DFT results

Within DFT (r2SCAN), Cs3K(O2)3 [R-3c] is found to have a mean atomic volume of 21.8 Å3/atom.
La3Co2Sn3 [C2/m] was studied in DFT (r2SCAN), where its first-neighbor distance r(Co–Sn) equals 2.56 angstrom, its first-neighbor distance r(La–Co) equals 2.68 angstrom and its first-neighbor distance r(La–Sn) equals 3.35 angstrom.
Within r²SCAN+rVV10, La4IrSeS2 [P2/m] is found to have an incompressibility of 74 GPa.
Within DFT (r2SCAN), monoclinic ScPd8Bi2 [C2/m] is found to have a Vzz at the Sc nucleus of 0.77 ×10²¹ V/m², an asymmetry parameter η of the Sc EFG tensor of 0.68, an absolute value of the nuclear quadrupole coupling constant of scandium of 4.07 MHz, a highest Sc NQR frequency of 0.830 MHz, a Vzz at the Bi nucleus of -19.9 ×10²¹ V/m² and an asymmetry parameter η of the Bi EFG tensor of 0.12.
Pd3Au4Zn2 [C2/m] was studied in DFT (r2SCAN), where its ρλ along the worst axis equals 17.9 ×10⁻¹⁶ Ω m².
rhombohedral Zr3Fe8Al [R3m] was studied in DFT (r2SCAN), where its Vzz at the Al nucleus equals -0.05 ×10²¹ V/m², its asymmetry parameter η of the Al EFG tensor equals 0.00, its absolute value of the nuclear quadrupole coupling constant of aluminum equals 0.171 MHz and its highest Al NQR frequency equals 0.051 MHz.
Within DFT (r2SCAN), cubic ScTaCr4 [F-43m] is found to have a Vzz at the Sc nucleus of 0.00 ×10²¹ V/m², a Vzz at the Ta nucleus of 0.00 ×10²¹ V/m², a Vzz at the Cr nucleus of -0.95 ×10²¹ V/m², an asymmetry parameter η of the Cr EFG tensor of 0.00, an absolute value of the nuclear quadrupole coupling constant of chromium of 3.46 MHz and a highest Cr NQR frequency of 1.73 MHz.
Within DFT (r2SCAN), tetragonal Cr2Fe5SiB2 [P4/mbm] is found to have a magnetic moment of 0.20 μ_B/atom.
Within DFT (r2SCAN), orthorhombic La6AuGe2 [Immm] is found to have a lanthanum 5d density of states at the Fermi energy per eV per lanthanum atom of 1.05, a lanthanum 4f density of states at the Fermi energy per eV per lanthanum atom of 0.092, a gold 5d density of states at the Fermi energy per eV per gold atom of 0.16, a germanium 4s density of states at the Fermi energy per eV per germanium atom of 0.020 and a germanium 4p density of states at the Fermi energy per eV per germanium atom of 0.21.
Within DFT (r2SCAN), FePt15Zn4 [P4/mmm] is found to have a Vzz at the Fe nucleus of 0.45 ×10²¹ V/m² and an asymmetry parameter η of the Fe EFG tensor of 0.00.
Ba3Au3Zn [C2/m] was studied in DFT (r2SCAN), where its Drude plasma frequency equals 2.47 eV, its RMS Fermi velocity equals 3.35 ×10⁵ m/s, its interconnect figure of merit ρλ equals 30.4 ×10⁻¹⁶ Ω m², its minimum plasma frequency equals 2.07 eV, its largest principal plasma frequency equals 2.88 eV and its ρλ product along the best axis equals 24.0 ×10⁻¹⁶ Ω m².
monoclinic K2BaZn2Se4 [C2/m] was studied in r²SCAN+rVV10, where its splitting of the top two valence bands equals 0.14 eV.
tetragonal K4Cu3F10 [I4/mmm] was studied in DFT (r2SCAN), where its magnetic moment equals 0.18 μ_B/atom.
orthorhombic Sc2HfCo [Pnma] was studied in DFT (r2SCAN), where its electron occupation of the 3d subshell per scandium atom equals 1.8, its centroid of the occupied Sc 3d PDOS (EF = 0) equals -1.48 eV, its electron occupation of the 5d subshell per hafnium atom equals 3.2, its centroid of the occupied Hf 5d PDOS (EF = 0) equals -1.72 eV, its electron occupation of the 3d subshell per cobalt atom equals 8.0 and its centroid of the occupied Co 3d PDOS (EF = 0) equals -1.91 eV.
Sr2Ga3Al4Ge [P-4m2] was studied in DFT (r2SCAN), where its ε2^inter(3 eV) equals 21 and its ε2^inter(5 eV) equals 5.0.
Within r²SCAN shifted to the HSE06 gap, orthorhombic Sc4O4Se3 [Amm2] is found to have a photon energy hν at the 10 per micron onset of direct absorption of 1.95 eV and a η_max of an ideal 0.5 μm thick solar cell (direct transitions only) of 16.7 %.
trigonal La3ScAl8 [P3m1] was studied in DFT (r2SCAN), where its ε2^inter(3 eV) equals 16 and its ε2^inter(5 eV) equals 8.2.
Within DFT (r2SCAN), tetragonal BaH(OH) [P4/nmm] is found to have a splitting of the top two valence bands of 0.62 eV.
Within DFT (r2SCAN), CaLaIr4 [F-43m] is found to have a Vzz at the Ca nucleus of 0.00 ×10²¹ V/m² and a Vzz at the La nucleus of 0.00 ×10²¹ V/m².
Within r²SCAN+rVV10, hexagonal NaBa4Ge3S10Cl [P6_3] is found to have a formation enthalpy of -1.56 eV per atom.
tetragonal Ba2Ag2NiO2Se2 [I4/mmm] was studied in r²SCAN shifted to the HSE06 gap, where its computed excess of the optical onset over the energy gap equals 0.02 eV, its photon energy hν at the 10 per micron onset of direct absorption equals 2.36 eV, its α_direct at λ = 589 nm equals 2.5 per μm and its η_max of an ideal 0.5 μm thick solar cell (direct transitions only) equals 28.6 %.
triclinic C11H17NO3S [P-1] was studied in r²SCAN+rVV10 shifted to the HSE06 gap, where its RI at 589 nm (vibration direction 33° from b) equals 1.58, its n (λ = 589 nm, E at 19° to a) equals 1.74 and its n at 589 nm along the indicatrix axis 35° from the crystallographic c axis equals 1.80.
tetragonal KNaPrNbO5 [P4/nmm] was studied in DFT (r2SCAN), where its mean atoms-in-molecules (AIM) basin volume for K equals 20.2 Å³, its mean atoms-in-molecules (AIM) basin volume for Na equals 8.2 Å³, its mean atoms-in-molecules (AIM) basin volume for Pr equals 16.8 Å³, its mean atoms-in-molecules (AIM) basin volume for Nb equals 10.3 Å³ and its mean atoms-in-molecules (AIM) basin volume for O equals 16.4 Å³.
Within DFT (r2SCAN), AlTiN2 [P4/mmm] is found to have a lightness in the CIE L*a*b* color space of 56, a CIE 1976 a* coordinate of 48, a b* (CIELAB color) of 26 and a chroma (C*ab) of 55.
Within DFT (r2SCAN), tetragonal La2NiIn8 [P4/mmm] is found to have an electron occupation of the 5s subshell per indium atom of 1.1, a centroid of the occupied In 5s PDOS (EF = 0) of -5.39 eV, an electron occupation of the 5p subshell per indium atom of 1.9 and a centroid of the occupied In 5p PDOS (EF = 0) of -2.85 eV.
Within DFT (r2SCAN), trigonal MgCd2O3 [P-3m1] is found to have a Vzz at the Mg nucleus of 0.71 ×10²¹ V/m², an asymmetry parameter η of the Mg EFG tensor of 0.00, an absolute value of the nuclear quadrupole coupling constant of magnesium of 3.42 MHz, a highest Mg NQR frequency of 1.02 MHz, a Vzz at the Cd nucleus of -3.14 ×10²¹ V/m² and an asymmetry parameter η of the Cd EFG tensor of 0.00.
Within r²SCAN+rVV10, tetragonal Ag2CdSiTe4 [I-42m] is found to have a pressure coefficient of the band gap dE_g/dP of 54.1 meV/GPa, a computed band-gap deformation potential dE_g/d ln V of -2.59 eV, a computed hydrostatic deformation potential of the lowest direct gap (dE/d ln V) of -2.59 eV and a bulk modulus B of 47.9 GPa.
orthorhombic SrNiGe [Pnma] was studied in hybrid DFT (HSE06), where its computed electronic band gap equals 0.00 eV.
Within DFT (r2SCAN), monoclinic ordered Y3SiTe0.5S1.5 [C2/m] is found to have a density of electronic states at εF of 0.28 per eV per atom.
Within DFT (r2SCAN), tetragonal SrAgGa3 [I-4m2] is found to have an incompressibility of 61 GPa.
Ba3Mg7In2 [P2/m] was studied in DFT (r2SCAN), where its Vzz at the In nucleus equals 5.67 ×10²¹ V/m², its asymmetry parameter η of the In EFG tensor equals 0.24, its absolute value of the nuclear quadrupole coupling constant of indium equals 106 MHz and its highest In NQR frequency equals 17.6 MHz.
Within DFT (r2SCAN), Cm2S3 [Pnma] is found to have a mean net Bader charge per curium atom of 1.85 e and a mean atoms-in-molecules (AIM) charge on S of -1.23 e.